Calculated properties

NiGa$_2$Se$_4$ [P$\bar{3}$m1, No. 164], (0001) surface plane, Se termination above Ga by r2SCAN+rVV10 → work of cleavage 16.7 meV/Å^2, mean of the two principal surface stresses (tension positive) 0.0 N/m
PtSnS$_4$ [P2/m, No. 10], (001) surface plane, S termination above S and PtSn by r2SCAN+rVV10 → work of cleavage 20.8 meV/Å^2, mean of the two principal surface stresses (tension positive) 0.2 N/m
Ge2SeS [P21/m], (001) surface, ending in Ge over S by r2SCAN+rVV10 → work of cleavage 33.1 meV/Å^2, mean of the two principal surface stresses (tension positive) 0.0 N/m
MnPt$_3$O$_8$ [R$\bar{3}$m, No. 166], (0001) surface plane, 4 O termination above MnPt$_3$ by r2SCAN+rVV10 → work of cleavage 28.6 meV/Å^2, mean of the two principal surface stresses (tension positive) 0.3 N/m
BaBi2O4 [C2/m], (100) surface, ending in Bi over O by r2SCAN+rVV10 → work of cleavage 23.0 meV/Å^2, mean of the two principal surface stresses (tension positive) 0.1 N/m
Bi2GeS4 [R-3m], (0001) surface, ending in S over Bi by r2SCAN+rVV10 → work of cleavage 17.8 meV/Å^2, mean of the two principal surface stresses (tension positive) 0.1 N/m
PdN$_2$Se [Cmcm, No. 63], (010) surface plane, 2 N termination above Se by r2SCAN+rVV10 → work of cleavage 7.4 meV/Å^2, mean of the two principal surface stresses (tension positive) 0.0 N/m
Co(C$_4$H$_6$N$_8$)(N$_3$)$_2$ [P$\bar{1}$, No. 2], (01$\bar{1}$) surface plane, HN$_3$ termination above CHN$_3$ by r2SCAN+rVV10 → work of cleavage 24.3 meV/Å^2, E − E$_{VBM}$ of occupied surface states 0.28 eV, mean of the two principal surface stresses (tension positive) 0.1 N/m
Sb$_4$S$_3$ [R$\bar{3}$m, No. 166], (0001) surface plane, Sb termination above Sb and S by r2SCAN+rVV10 → work of cleavage 26.7 meV/Å^2, mean of the two principal surface stresses (tension positive) 1.5 N/m
InSiSe$_3$ [P$\bar{3}$1m, No. 162], (0001) surface plane, 3 Se termination above Si by r2SCAN+rVV10 → work of cleavage 17.5 meV/Å^2, mean of the two principal surface stresses (tension positive) 0.0 N/m
AgAlP$_2$S$_6$ [C2, No. 5], (001) surface plane, 3 S termination above P by r2SCAN+rVV10 → work of cleavage 17.8 meV/Å^2, mean of the two principal surface stresses (tension positive) 0.0 N/m
CrNbS$_5$ [P2$_1$/m, No. 11], (100) surface plane, S termination above S and S by r2SCAN+rVV10 → work of cleavage 27.5 meV/Å^2, mean of the two principal surface stresses (tension positive) 0.3 N/m
Bi6GeTe10 [R-3m], (0001) surface, ending in Te over Bi, Te, Bi, Te, Te, Bi, Te and Ge by r2SCAN+rVV10 → work of cleavage 19.7 meV/Å^2, mean of the two principal surface stresses (tension positive) 0.2 N/m
molysite (FeCl3) [R-3], (0001) surface, ending in 3 Cl over 2 Fe by r2SCAN+U+rVV10 → work of cleavage 13.6 meV/Å^2, mean of the two principal surface stresses (tension positive) 0.0 N/m
NbOI2 [C2], (100) surface, ending in I over I and Nb2O2 by r2SCAN+rVV10 → work of cleavage 17.0 meV/Å^2, mean of the two principal surface stresses (tension positive) 0.1 N/m
silver(II) hexafluoroantimonate (AgSb$_2$F$_{12}$) [P$\bar{1}$, No. 2], (001) surface plane, F termination above F and SbF by r2SCAN+rVV10 (remark: The electron affinity lies outside the usual range, so it may be wrong) → work of cleavage 17.6 meV/Å^2, mean of the two principal surface stresses (tension positive) 0.0 N/m